DFT results

Calculations on Al3As2Sb (space group Imm2, #44) with N12 yield an incompressibility of 67 GPa.